Calculated properties

When LiIrSe2 (R-3m) (+3% biaxial strain in the (11-20) plane, other dimensions held) is calculated with PBEsol, the energy relative to the unstrained cell is 13.38 meV/atom and the mean in-plane stress, positive in tension is 3.694 GPa.
When Si4GeSn3 (R3m) (+1% biaxial strain parallel to (0001)) is calculated with HSE06, the energy relative to the unstrained cell is 2.007 meV/atom and the mean in-plane stress, positive in tension is 1.327 GPa.